Simulation summary

[r2SCAN meta-GGA] NbRuB3 (niobium ruthenium boride) (Cmcm), (010) facet: H2O adsorption energy ΔE_ads in the molecular state from r2SCAN = -0.54 eV
[r2SCAN meta-GGA] LiZnGe (lithium zinc germanide) (P-6m2), (0001) facet: H2O adsorption energy ΔE_ads in the molecular state from r2SCAN = -0.60 eV
[r2SCAN meta-GGA] TiV2O4 (titanium vanadium oxide) (Cmmm), (201) facet: H2O adsorption energy ΔE_ads in the molecular state from r2SCAN = -0.85 eV
[r2SCAN meta-GGA] Ta-W-Mo compound Ta4W2Mo3 (P-3m1), (11-20) facet: H2O adsorption energy ΔE_ads in the molecular state from r2SCAN = -0.72 eV
[r2SCAN meta-GGA] FeCo3B4 (iron cobalt boride) (Pm), (012) facet: H2O adsorption energy ΔE_ads in the molecular state from r2SCAN = -0.65 eV
[r2SCAN meta-GGA] Zr2CuGe4 (zirconium copper germanide) (Cmcm), (010) facet: H2O adsorption energy ΔE_ads in the molecular state from r2SCAN = -0.48 eV
[r2SCAN meta-GGA] Zr-Zn-Pb compound Zr5ZnPb3 (P63/mcm), (10-10) facet: H2O adsorption energy ΔE_ads in the molecular state from r2SCAN = -0.92 eV
[r2SCAN meta-GGA] CrSi2-type Sn2Hf(0001) surface: H2O adsorption energy ΔE_ads in the molecular state from r2SCAN = -1.02 eV
[r2SCAN meta-GGA] cubic ZrC(100) surface: H2O adsorption energy ΔE_ads in the molecular state from r2SCAN = -0.67 eV
[r2SCAN meta-GGA] MnB (Cmcm), (111) surface: H2O adsorption energy ΔE_ads in the molecular state from r2SCAN = -0.64 eV
[r2SCAN meta-GGA] Pd-Be compound PdBe3 (I4/mmm), (112) facet: H2O adsorption energy ΔE_ads in the molecular state from r2SCAN = -0.67 eV
[r2SCAN meta-GGA] Ca-Nd-In compound CaNd5In3 (P-62m), (10-10) facet: H2O adsorption energy ΔE_ads in the molecular state from r2SCAN = -0.97 eV
[r2SCAN meta-GGA] HfMoN (hafnium molybdenum nitride) (P4/nmm), (001) facet: H2O adsorption energy ΔE_ads in the molecular state from r2SCAN = -0.70 eV
[r2SCAN meta-GGA] In2AsTe (P4/mmm), (110) surface: H2O adsorption energy ΔE_ads in the molecular state from r2SCAN = -0.31 eV
[r2SCAN meta-GGA] ZrPtZn (Cmcm), (001) surface: H2O adsorption energy ΔE_ads in the molecular state from r2SCAN = -1.02 eV
[r2SCAN meta-GGA] hcp Sc(10-10) surface: H2O adsorption energy ΔE_ads in the molecular state from r2SCAN = -1.09 eV
[r2SCAN meta-GGA] Hf2Fe3Ir (P63/mmc), (10-10) surface: H2O adsorption energy ΔE_ads in the molecular state from r2SCAN = -1.04 eV
[r2SCAN meta-GGA] Li-Cu compound Li3Cu8 (P-1), (1-10) facet: H2O adsorption energy ΔE_ads in the molecular state from r2SCAN = -1.03 eV
[r2SCAN meta-GGA] V-W-Al compound V4W3Al (Pmmm), (001) facet: H2O adsorption energy ΔE_ads in the molecular state from r2SCAN = -0.68 eV
[r2SCAN meta-GGA] NiGeSb(100) surface (P21/c): H2O adsorption energy ΔE_ads in the molecular state from r2SCAN = -0.21 eV
[r2SCAN meta-GGA] Cu8Ag (I4/mmm), (110) surface: H2O adsorption energy ΔE_ads in the molecular state from r2SCAN = -0.36 eV
[r2SCAN meta-GGA] MnCoB3 (Cmcm), (131) surface: H2O adsorption energy ΔE_ads in the molecular state from r2SCAN = -0.54 eV
[r2SCAN meta-GGA] B2 MnNi (Pm-3m), (110) surface: H2O adsorption energy ΔE_ads in the molecular state from r2SCAN = -0.50 eV
[r2SCAN meta-GGA] Ta3Zn3C (tantalum zinc carbide) (Fd-3m), (111) facet: H2O adsorption energy ΔE_ads in the molecular state from r2SCAN = -0.99 eV